Simulation summary

r2SCAN gives Pd on C's site in WC (space group P-6m2) (remark: not checked against measurements) a solution energy (against bulk Pd and diamond) of 8.02 eV.
RPBE on rescaled r²SCAN geometries predicts that iodine trapped by the silicon vacancy in Ni$_{3}$Si (space group Pm-3m) (I next to 12 Ni, including the vacancy's formation, I taken from HI with release of H2, removed Si referred to the pure element) (remark: not checked against measurements) has a solution energy (without zero-point energy) of 4.58 eV and a solution energy (with zero-point energy from r2SCAN) of 4.60 eV.
RPBE on r²SCAN geometries gives $\mathrm{Nb_{Si}}$ in RhSi (space group Pnma) (remark: not checked against measurements) a solution energy (against bulk Nb and bulk Si) of 2.24 eV.
PBEsol on r²SCAN geometries gives an extra rhodium atom in amorphous SiOₓ where x = 1.5 (charge -1, Fermi level at mid-gap, mean over cells' lowest sites) (remark: not checked against measurements; the glass is a bond-switching model) a solution energy (against bulk Rh) of 1.37 eV and a solution energy (against a free Rh atom) of -5.30 eV.
r2SCAN predicts that $\mathrm{In_{Zr}}$ in ZrB$_{2}$ (space group P6/mmm) (rich limits set by the pure elements or spontaneous vacancies, ignoring other compounds) (remark: not checked against measurements; may not be converged with the cell's size) has a solution energy (Zr-rich, In from bulk In) of 5.68 eV and a solution energy (B-rich, In from bulk In) of 2.48 eV.
r2SCAN gives an extra Ge atom in organosilicate glass (SiCOH) with one methyl group to three Si (charge +1, Fermi level at mid-gap, mean over cells' lowest sites) (remark: not checked against measurements; the glass is a bond-switching model) a solution energy (against bulk Ge) of 3.25 eV and a solution energy (against a free Ge atom) of -0.63 eV.
r2SCAN predicts that $\mathrm{Ti_{Pt}}$ in Al$_{2}$Pt (space group Fm-3m) (remark: not checked against measurements) has a solution energy (against bulk Ti and bulk Pt) of 4.60 eV.
optB86b-vdW on r²SCAN geometries predicts that $\mathrm{Au_{C}}$ in AlV$_{2}$C (space group P6$_{3}$/mmc) (remark: not checked against measurements) has a solution energy (against bulk Au and diamond) of 7.03 eV.
optB86b-vdW on r²SCAN geometries gives $\mathrm{Na_{i}}$ in AlTa$_{2}$C (space group P6$_{3}$/mmc) (remark: not checked against measurements; it pushes an atom of Al off its site) a solution energy (against bulk Na) of 4.63 eV.
optB86b-vdW on r²SCAN geometries gives Sn on Mo's site in Mo2C (space group Pbcn) (rich limits set by the pure elements or spontaneous vacancies, ignoring other compounds) (remark: not checked against measurements) a solution energy (Mo-rich, Sn from bulk Sn) of 3.12 eV and a solution energy (C-rich, Sn from bulk Sn) of 2.84 eV.
r²SCAN on r²SCAN+rVV10 geometries predicts that one Kr atom in vitreous MgAl$_{2}$O$_{4}$ (at one cell's lowest site, centred 2.12 Å from the nearest atom of the undisturbed glass, closest contact Kr to O 2.61 Å) (remark: not checked against measurements; a learned potential made the glass; bonds of the glass change) has a solution energy (from the free gas, negative if bound) of 2.44 eV.
optB86b-vdW on r²SCAN geometries predicts that Cd on Si's site in TaSi2 (space group P6222) (remark: not checked against measurements) has a solution energy (against bulk Cd and bulk Si) of 1.99 eV.
HSE06 on r²SCAN geometries predicts that an extra Ir atom in amorphous SiOₓ with x = 1.75 (charge 0, mean over cells' lowest sites) (remark: not checked against measurements; the glass is a bond-switching model) has a solution energy (against a free Ir atom) of -3.58 eV.
optB86b-vdW on r²SCAN geometries predicts that Ru on Si's site in NbSi2 (space group P6222) (remark: not checked against measurements) has a solution energy (against bulk Ru and bulk Si) of 1.84 eV.
optB86b-vdW on r²SCAN geometries gives an interstitial vanadium atom in TiN (space group Fm-3m) (remark: not checked against measurements) a solution energy (against bulk V) of 7.79 eV.
r²SCAN+rVV10 on rescaled r²SCAN geometries predicts that $\mathrm{S_{i}}$ in TaC (space group Fm-3m) (most stable site, S takes a site of C and pushes that atom out, S next to 1 C and 6 Ta, host C displaced off the lattice sites, S taken from S2 gas) (remark: not checked against measurements; the small cell strains the interstitial, raising its energy) has a solution energy (without zero-point energy) of 6.25 eV and a solution energy (with zero-point energy from r2SCAN) of 6.29 eV.